Simulation summary

1. Ti₆CoCuRh₄ (I4/mmm): PET-OMat-S (machine-learned potential) heat of formation -0.6 eV/atom
2. ordered Sc$_{0.25}$Ga$_{0.25}$Al$_{0.5}$N (No. 6): DFT (PBEsol) heat of formation -1.3 eV/atom
3. ZnY2ScN (P4/mmm): PET-OMAD-S (machine-learned potential) heat of formation -1.0 eV/atom
4. LaCl$_2$Br (No. 166): DFT-LDA heat of formation -2.4 eV/atom